DFT results

Rh<sub>2</sub>CuO<sub>4</sub> in #141 by r2SCAN meta-GGA => rms displacement along one axis at 298 K (Cu) 0.101 Å, rms displacement along one axis at 298 K (Rh) 0.064 Å, rms displacement along one axis at 298 K (O) 0.078 Å
BaFeN2 in Cmce by r2SCAN meta-GGA => rms displacement along one axis at 298 K (Ba) 0.097 Å, rms displacement along one axis at 298 K (Fe) 0.080 Å, rms displacement along one axis at 298 K (N) 0.107 Å
ZnBa<sub>3</sub>O<sub>4</sub> in #167 by r2SCAN meta-GGA => rms displacement along one axis at 298 K (Ba) 0.094 Å, rms displacement along one axis at 298 K (Zn) 0.094 Å, rms displacement along one axis at 298 K (O) 0.112 Å
Sr2AuP in P21/m by r²SCAN+rVV10 => rms displacement along one axis at 298 K (Sr) 0.103 Å, rms displacement along one axis at 298 K (Au) 0.117 Å, rms displacement along one axis at 298 K (P) 0.106 Å
NaBa3TaS6 in R-3c by r²SCAN+rVV10 => rms displacement along one axis at 298 K (Na) 0.134 Å, rms displacement along one axis at 298 K (Ba) 0.101 Å, rms displacement along one axis at 298 K (Ta) 0.089 Å, rms displacement along one axis at 298 K (S) 0.099 Å
CdThMo3O12 in P63/m by r2SCAN meta-GGA => rms displacement along one axis at 298 K (Cd) 0.096 Å, rms displacement along one axis at 298 K (Th) 0.076 Å, rms displacement along one axis at 298 K (Mo) 0.083 Å, rms displacement along one axis at 298 K (O) 0.124 Å
FeRbSe<sub>2</sub> in #15 by r²SCAN+rVV10 => rms displacement along one axis at 298 K (Rb) 0.158 Å, rms displacement along one axis at 298 K (Fe) 0.124 Å, rms displacement along one axis at 298 K (Se) 0.140 Å
trirutile Fe<sub>2</sub>TeO<sub>6</sub> by r²SCAN+U => rms displacement along one axis at 298 K (Fe) 0.063 Å, rms displacement along one axis at 298 K (Te) 0.050 Å, rms displacement along one axis at 298 K (O) 0.072 Å
6H-ZnRbF<sub>3</sub> by r2SCAN meta-GGA => rms displacement along one axis at 298 K (Rb) 0.112 Å, rms displacement along one axis at 298 K (Zn) 0.084 Å, rms displacement along one axis at 298 K (F) 0.115 Å
RbLiLa2Se4 in Cmcm by r²SCAN+rVV10 => rms displacement along one axis at 298 K (Rb) 0.149 Å, rms displacement along one axis at 298 K (Li) 0.131 Å, rms displacement along one axis at 298 K (La) 0.095 Å, rms displacement along one axis at 298 K (Se) 0.111 Å
tetragonal KBH<sub>4</sub> by r2SCAN meta-GGA => rms displacement along one axis at 298 K (K) 0.155 Å, rms displacement along one axis at 298 K (B) 0.152 Å, rms displacement along one axis at 298 K (H) 0.215 Å
ordered Ba<sub>0.5</sub>Ca<sub>0.5</sub>RuO<sub>4</sub> in #148 by r2SCAN meta-GGA => rms displacement along one axis at 298 K (Ba) 0.145 Å, rms displacement along one axis at 298 K (Ca) 0.124 Å, rms displacement along one axis at 298 K (Ru) 0.114 Å, rms displacement along one axis at 298 K (O) 0.141 Å
NH<sub>3</sub> in #198 by r²SCAN+rVV10 => rms displacement along one axis at 298 K (N) 0.186 Å, rms displacement along one axis at 298 K (H) 0.245 Å
Cr<sub>3</sub>GaMg<sub>2</sub>S<sub>8</sub> in #166 by r2SCAN meta-GGA => rms displacement along one axis at 298 K (Mg) 0.092 Å, rms displacement along one axis at 298 K (Ga) 0.093 Å, rms displacement along one axis at 298 K (Cr) 0.077 Å, rms displacement along one axis at 298 K (S) 0.084 Å
Rb<sub>2</sub>O<sub>2</sub>H<sub>2</sub>SeCl<sub>4</sub> in #36 by r2SCAN meta-GGA => rms displacement along one axis at 298 K (Rb) 0.182 Å, rms displacement along one axis at 298 K (O) 0.193 Å, rms displacement along one axis at 298 K (H) 0.315 Å, rms displacement along one axis at 298 K (Se) 0.140 Å, rms displacement along one axis at 298 K (Cl) 0.176 Å
NiNa<sub>3</sub>H<sub>5</sub> in #63 by r2SCAN meta-GGA => rms displacement along one axis at 298 K (Na) 0.145 Å, rms displacement along one axis at 298 K (Ni) 0.103 Å, rms displacement along one axis at 298 K (H) 0.223 Å